Calculated properties

Q: What does HSE06 give for a Si dangling bond (backed by three Si, a model of the Pb1 centre) with added H near the interface of SiO2 on Si(001) (model 3) (1.1 Å into the Si from interface 1) (remark: one site in one model; a lower structure may be missing; this method missed its lab check)?
A: The defect binding energy (positive if binding is favorable) relative to H_i placed 8.3 Å inside the Si, with the Fermi energy at the VBM of Si is 1.81 eV, the binding energy E_B (reference: H interstitial 8.3 Å into the Si, E_F = (E_C + E_V)/2 in Si, positive means bound) is 2.49 eV and the binding energy E_b vs. H_i located 8.3 Å into the Si (E_F at the Si CBM, positive = bound) is 2.27 eV.